DFT results

When the reaction [C11H19O2]* + Mo(CO)6 → [C11H19O2]Mo(CO)5* + CO at a full inhibitor layer of 2,2,6,6-tetramethyl-3,5-heptanedione (enol) (bound by Hthd + OH* → C11H19O2* + H2O; 1.4 per nm²), less one molecule per cell, on amorphous SiO2 with 4.1 OH per 100 Å² of surface (slab cell with a surface area of 1.45 nm²) is calculated with rev-vdW-DF2//r2SCAN+rVV10 (remark: not checked against measurements; from a constrained structure, not a true saddle; one patch of a glass that a learned potential made; the slab has a lower form), the E_TS relative to the separated reactants is 2.06 eV and the activation energy from the adsorbed state is 2.76 eV.
When the reaction N-H* + HfCp2Cl2 → N-Hf(C5H5)2Cl* + HCl (HfCp2Cl2 = dichlorobis(cyclopentadienyl)hafnium) at a full inhibitor layer of acetylacetone (enol) (bound by Hacac + NH2* → C5H7O2* + NH3; 3.4 per nm²), less one molecule per cell, on amorphous Si3N4 surface with 4.3 NH2 nm⁻² and 4.3 NH nm⁻² (slab cell with a surface area of 1.16 nm²) is calculated with r2SCAN+rVV10 (remark: not checked against measurements; from a constrained structure, not a true saddle; its edge-sharing tetrahedra may be unusually reactive; one patch of a glass that a learned potential made; the products lie above the transition state; the slab has a lower form), the E_TS relative to the separated reactants is 1.77 eV and the inhibitor-induced shift in transition-state energy (inhibited minus uninhibited surface, each at its best site) is 1.78 eV.